{"formula": "gas-phase dissociation SiEt3⁻ → SiEt2 + C2H5⁻", "xc": "ωB97M-V//ωB97X-D3(BJ)", "remark": "not checked against measurements", "E_diss at 0 K [eV]": 3.70}
{"formula": "gas-phase dissociation TiF4(NHMe2)⁻ → TiF3(NHMe2)⁻ + F", "xc": "ωB97M-V//ωB97X-D3(BJ)", "remark": "not checked against measurements; a ground state's spin is unsure; spin-contaminated", "E_diss at 0 K [eV]": 6.48}
{"formula": "gas-phase dissociation ZrCl2(OMe)2⁻ → ZrCl(OMe)2⁻ + Cl", "xc": "ωB97M-V//ωB97X-D3(BJ)", "remark": "not checked against measurements", "E_diss at 0 K [eV]": 5.00}
{"formula": "the gas-phase dissociation TaCl5⁺ → TaCl4⁺ + Cl", "xc": "ωB97M-V//ωB97X-D3(BJ)", "remark": "not checked against measurements", "E_diss at 0 K [eV]": 0.49}
{"formula": "the gas-phase dissociation ZnCl(hmds)⁻ → ZnCl + hmds⁻", "case": "hmds: bis(trimethylsilyl)amido", "xc": "ωB97M-V//ωB97X-D3(BJ)", "remark": "not checked against measurements", "E_diss at 0 K [eV]": 2.06}
{"formula": "gas-phase dissociation Te(OMe)2⁺ → Te(OMe) + OCH3⁺ (rearranged)", "xc": "ωB97M-V//ωB97X-D3(BJ)", "remark": "not checked against measurements", "E_diss at 0 K [eV]": 1.49}
{"formula": "OsF4⁺ → F⁺ + OsF3 in the gas phase", "xc": "ωB97M-V//ωB97X-D3(BJ)", "remark": "not checked against measurements; a ground state's spin is unsure", "E_diss at 0 K [eV]": 10.30}
{"formula": "SiF3O⁺ → F⁺ + SiOF2 in the gas phase", "xc": "ωB97M-V//ωB97X-D3(BJ)", "remark": "not checked against measurements", "E_diss at 0 K [eV]": 9.00}